Simulation summary

* Ru$_2$CuNi (No. 99): r2SCAN resistivity from phonons at 300 K (in the basal plane) 15.46 μΩ cm, resistivity from phonons at 300 K (along c) 21.63 μΩ cm, electron-phonon coupling constant λ 0.535, electrons' mean free path at 300 K 4.078 nm
* cubic BaFeO$_3$: WC density of states within about 0.2 eV of the Fermi level 0.219 states/eV per atom, spin polarisation near the Fermi level -16.46 %, largest spin moment on one atom 2.911 μB
* NbRh7 (Fm-3m): PET-MAD-S 1.6 (machine-learned potential) longitudinal speed of sound in a polycrystal 5.914 km/s, transverse speed of sound in a polycrystal 3.300 km/s, elastic Debye temperature 453.1 K
* Rh (R-3m): PBEsol (remark: without LO-TO splitting) highest zone-center phonon frequency 236 cm⁻¹